First-principles data

When Al(CH3)2Cl on Mo(110) is calculated with rev-vdW-DF2 (remark: this method missed its lab check on binding energies; some starts fell apart, so it may be short-lived), the harmonic-oscillator adsorption free energy at 10 Pa, 200 °C is -0.63 eV, the harmonic-oscillator adsorption free energy at 10 Pa, 300 °C is -0.34 eV and the harmonic-oscillator adsorption free energy at 10 Pa, 400 °C is -0.05 eV. When RuCl3 on Ru(0001) is calculated with rev-vdW-DF2 (remark: this method missed its lab check on binding energies; some starts fell apart, so it may be short-lived), the harmonic-oscillator adsorption free energy at 10 Pa, 200 °C is -3.87 eV, the harmonic-oscillator adsorption free energy at 10 Pa, 300 °C is -3.58 eV and the harmonic-oscillator adsorption free energy at 10 Pa, 400 °C is -3.31 eV.